Calculated properties

DFT-r2SCAN run on In4As3P [P-43m] finished: E_f = -0.38 eV atom⁻¹
DFT-r2SCAN run on InSc8S4 [I4/m] finished: E_f = -1.34 eV atom⁻¹